Li4SiSe4 (space group I-42m) by AFQMC on cohesion (against r²SCAN) → AFQMC correction to the cohesive energy 0.10 eV atom⁻¹
AgCuCl2 (space group R3m) by AFQMC on cohesion (against r²SCAN+rVV10) → AFQMC correction to the cohesive energy -0.16 eV atom⁻¹
SbTeCl (space group P3m1) by AFQMC on cohesion (against r²SCAN) → AFQMC correction to the cohesive energy 0.12 eV atom⁻¹
cotunnite-type SrH2 (space group Pnma) by AFQMC on cohesion (against r²SCAN) → AFQMC correction to the cohesive energy -0.07 eV atom⁻¹
TeO3 (space group R-3c) by AFQMC on cohesion (against r²SCAN) → AFQMC correction to the cohesive energy -0.07 eV atom⁻¹
CuBS2 (space group I-42d) by AFQMC on cohesion (against r²SCAN) → AFQMC correction to the cohesive energy -0.01 eV atom⁻¹
AlSbO4 (space group I41md) by AFQMC on cohesion (against r²SCAN) → AFQMC correction to the cohesive energy 0.00 eV atom⁻¹
CaTi2O4-type MgAl2O4 by AFQMC on cohesion (against r²SCAN) → AFQMC correction to the cohesive energy -0.02 eV atom⁻¹